DFT results

hybrid DFT (HSE06) run on HfZrO4 (Pc), La on Hf's site next to Si on Hf's site, polar orthorhombic phase, Hf and Zr in alternate (001) planes, charge 0, spin 1/2, about C1 symmetry, nucleus: Zr with 7 O at 2.05 to 2.26 Å, 2.26 Å from the atom with the most spin (remark: a lower, rearranged state exists; the isotropic part is numerically unsure by about 3 MHz; the isotropic part lacks core polarization) finished: ⁹¹Zr isotropic hyperfine coupling constant = 11.7 MHz
hybrid DFT (HSE06) run on monoclinic ZrO2, aluminum–vacancy complex (Al_{Zr}–v_{O}), charge +2, spin 1/2, on the O site with 3 Zr at a mean 2.09 Å, about C1 symmetry, nucleus: Zr with 6 O at 2.02 to 2.22 Å, 2.15 Å from the atom with the most spin (remark: the isotropic part is numerically unsure by about 3 MHz; the isotropic part lacks core polarization) finished: ⁹¹Zr isotropic hyperfine coupling constant = 13.9 MHz